First-principles data

We ran PBEsol on As substituting for S in a sheet of GaS (1 in 18) and found that its conduction band minimum below the vacuum level is 5.7 eV. We ran PBEsol on the Pt2GeSi (010) surface in Pmc2_1 (6.0-Å-thick slab) and found that its mean distance to the closest neighbouring atom is 2.377 Å, its slab thickness between the outermost nuclei is 4.424 Å and its min. internuclear distance is 2.324 Å. We ran PBEsol on the rutile hafnium oxide (001) surface (8.0-Å-thick slab) and found that its ionization energy is 5.2 eV. We ran PBEsol+D3(BJ) on Hg incorporated on the Ga sublattice in In2GaAlN4 in I-4 (1/4 substitution) (remark: doubtful) and found that its calculated maximum gap around the Fermi energy is 0.296 eV. When VMo3S8 in Pm is calculated with r²SCAN+D3(BJ), the average distance from S to its 3 nearest neighbors is 2.408 Å. We ran r²SCAN+D4 on F incorporated on the O sublattice (6-fold site) in Mg2H2O3 in P-3m1 (1/12 substitution) (remark: doubtful) and found that its total magnetic moment per cell is 0.125 Bohr magnetons and its maximum local spin moment is 0.003 Bohr magnetons. When the B2 ScAg (110) surface in Pm-3m (12.2-Å-thick slab) is calculated with PBEsol (remark: doubtful: it includes the strain energy of another functional's geometry), the surface energy per unit area is 1.3 J/m². We ran RPBE on the (11-20) surface of YAlO3 in R-3c (5.3 Å film) and found that its ionization energy is 6.0 eV. We ran r²SCAN on a neutral Au monovacancy in CaAuAs in P6_3/mmc (24-atom cell, μ_i = μ_i(pure element)) (remark: doubtful) and found that its defect formation energy is 0.6 eV. When ZrSeS2 in Pm is calculated with LDA (remark: doubtful: it includes the strain energy of another functional's geometry), the E_form is -1.3 eV/atom. We ran PBEsol on the (001) surface of YP in Fm-3m (11.2 Å film) and found that its surface energy per unit area is 0.9 J/m². When the (110) surface of silica (SiO2) in C222_1 (4.3-Å-thick slab) is calculated with non-SCC DFTB (tight binding), the surface energy per unit area is 0.7 J/m². In experiments on SiO2 (amorphous), the mean surface energy is 0.27 J/m² (surface enthalpy). When a neutral Cd-on-Mg antisite in MgAg2Cd in Fm-3m (32-atom cell) is calculated with r²SCAN, the mean radial displacement of the defect's first coordination shell (positive outward) is 0.017 Å and the max. displacement of host atoms is 0.017 Å. When the SnPb2Mg3Se6 (010) surface in C2/m (6.2-Å-thick slab) is calculated with r²SCAN, the mean distance to the closest neighbouring atom is 2.721 Å, the slab thickness between the outermost nuclei is 4.335 Å and the min. internuclear distance is 2.592 Å. When the (001) surface of rock-salt ZrN in Fm-3m (6.9 Å film) is calculated with PBE, the WF is 2.2 eV. Experiment gives ZrN (Fm-3m) a work function of 3.9 eV. We ran PBEsol on the (11-20) surface of CoAgSi4 in R-3m (3.8 Å film) and found that its mean distance to the closest neighbouring atom is 2.270 Å, its slab thickness between the outermost nuclei is 1.999 Å and its min. internuclear distance is 2.185 Å. We ran PBE+D3(BJ) on a (010) thin film of MgZn2S3 (slab thickness ca. 12 Å, Miller indices {110} referred to the underlying cubic lattice) and found that its ionization energy is 6.0 eV. We ran PBEsol on CaY2Te2Se2 in P2/m and found that its E_form is -1.7 eV/atom. When Cd incorporated on the Al sublattice (site 1 of 2) in InGa3Al2N6 in P3m1 (1/6 substitution) is calculated with PBEsol, the lattice parameter along the a axis is 3.234 Å, the unit-cell parameter c is 15.82 Å, the average distance from the impurity site to the 4 nearest atoms is 2.217 Å and the volume change per atom is 2.018 %. We ran PBEsol on a neutral Y monovacancy (4-fold site) in LaY2LuO6 in Pm (cell size N_atoms = 30) and found that its maximum local spin moment is 0.483 Bohr magnetons. We ran vdW-DF-cx on a sheet of 1T-HfS2 in P-3m1 (1 layer) and found that its ionization energy is 6.4 eV. When Pt incorporated on the Au sublattice in LaAuAl3 in I4mm (1/5 substitution) is calculated with MACE-MPA-0 (machine-learned potential), the substitution energy E_sub is -1.1 eV. We ran r²SCAN on Ge incorporated on the P sublattice (site 5 of 6) in In4Ga3P6As in Cm (1/12 substitution) and found that its lattice parameter along the a axis is 17.85 Å, its cell length b is 4.067 Å, its unit-cell parameter c is 9.954 Å, its average distance from the impurity site to the 4 nearest atoms is 2.521 Å and its volume change per atom is 0.865 %. We ran PBEsol on Hf incorporated on the Ti sublattice in titanium monoboride (TiB) in Pnma (1/16 substitution) and found that its substitution energy E_sub is 0.5 eV.